Computed values

Formula & Case & Theory & Remark & Result \\
\hline
amorphous InZnO_x (In/Zn = 1/1) & O atom (bonded to 3 In and 1 Zn; 3.11 Å from the defect) at an O vacancy holding one H (charge +1; as H on metal; the missing O was bonded to 3 In and 1 Zn; nearest metals Zn at 1.8 Å, In at 2.2 Å, In at 2.3 Å, In at 2.8 Å and In at 2.9 Å) & LAK on r2SCAN geometries & such values missed their lab check; a learned potential made the glass & ¹⁷O quadrupolar coupling constant C_Q -2.81 MHz \\
antiparallel bilayer of H-WTe2 on ZrS2 in AbC CbC stacking & stacking listed bottom to top, anions in uppercase, layers strained to a common in-plane lattice constant & optB86b-vdW & not checked against measurements; rough, as the gap is nearly or fully closed & electrostatic potential of the top vacuum region relative to the bottom one 636.0 mV \\
GaN(0001):Cl (3 Cl per 4 top Ga) & etch step *GaCl + HF(g) → *GaCl-F + H (on 1 N) (HF splitting its H-F bond), bonded neighbors of one Ga in the initial state: N (1.94 Å), N (1.95 Å), N (1.97 Å), Cl (2.17 Å), lateral cell area 1.05 nm² & rev-vdW-DF2//r2SCAN+rVV10 & not checked against measurements; a barrierless path may exist; a higher saddle may lie on the way; the polar slab has an unscreened field; the saddle covers only a later part of the step & activation energy from the adsorbed state 1.50 eV; E$_{TS}$ relative to the separated reactants 1.22 eV; maximum energy climb along the reaction path, from any state to a later one 1.50 eV \\
amorphous GaZnO_x (Ga/Zn = 5/1) & Ga atom (bonded to 4 O; to 5 O without the defect; 3.84 Å from the defect) at an O vacancy (charge +2; the missing O was bonded to 3 Ga; nearest metals Ga at 2.0 Å, Ga at 2.2 Å, Ga at 2.2 Å, Ga at 3.1 Å and Ga at 3.6 Å) & r2SCAN meta-GGA & not checked against measurements; a learned potential made the glass; without the cell's charged background, about 0.2 eV higher per unit of positive charge; with the core hole its sign may differ & Ga 1s binding energy shift in the initial-state approximation, relative to the Ga mean in the pristine film 0.52 eV; initial-state Ga 1s core-level shift (CLS) from the same atom's binding energy in the pristine structure 0.78 eV \\